PrHBrCl (R3m, #160) by HSE06 hybrid DFT (remark: 4f levels left out) -> computed band gap 4.95 eV